Simulation summary

Ca-Co-Ga compound CaCoGa4 (P2_1/m) by r2SCAN+rVV10 → density of states within about 0.4 eV of the Fermi energy 0.490 states/eV per atom
Sr-Ag-Ga compound Sr3Ag2Ga7 (C2/m) by HSE06 hybrid DFT → density of states within about 0.4 eV of the Fermi energy 0.325 states/eV per atom
Ti-Ru-Al compound Ti4Ru5Al (P4/mmm), Hf at the Ti position (Hf_Ti) (14-fold site), 12.5% Hf-doped by GGA-PBEsol → density of states within about 0.4 eV of the Fermi energy 0.313 states/eV per atom
hafnium zirconium titanium nitride Hf3Zr3Ti2N8 (Cm), neutral N monovacancy (V_N) (next to 2 Ti and 4 Zr), supercell of 48 atoms by HSE06 hybrid DFT → density of states within about 0.4 eV of the Fermi energy 0.307 states/eV per atom
lanthanum copper zinc silicide La2CuZnSi2 (P-6m2), neutral antisite Si on the Cu sublattice (Si_Cu), supercell of 24 atoms by GGA-PBEsol → density of states within about 0.4 eV of the Fermi energy 0.578 states/eV per atom
Y-Rh-Pd-In compound Y2Rh3PdIn2 (P3m1), neutral antisite In on the Pd sublattice (In_Pd), supercell of 32 atoms by r2SCAN+rVV10 → density of states within about 0.4 eV of the Fermi energy 0.550 states/eV per atom
Hf4C2AsTe (P-6m2), Ti substituting for Hf (site 1 of 2), 1 in 16 by r2SCAN meta-GGA → density of states within about 0.4 eV of the Fermi energy 0.309 states/eV per atom
La2ZrRh4Sb3 (P-4m2), neutral La vacancy, 30-atom cell by HSE06 hybrid DFT → density of states within about 0.4 eV of the Fermi energy 0.519 states/eV per atom
Hf-Pd-Zn compound Hf3Pd3Zn2 (P6_3/mcm), In at the Pd position (In_Pd), 1/12 substitution by r2SCAN meta-GGA → density of states within about 0.4 eV of the Fermi energy 0.539 states/eV per atom
Y2Ir3Ga (R-3m) by r2SCAN+D3(BJ)-ATM → density of states within about 0.4 eV of the Fermi energy 0.587 states/eV per atom
platinum monoboride (Fmmm) by DFT-LDA → density of states within about 0.4 eV of the Fermi energy 0.104 states/eV per atom
ruthenium gold oxide RuAu2O5 (I4mm) by r2SCAN+D3(BJ) → density of states within about 0.4 eV of the Fermi energy 0.228 states/eV per atom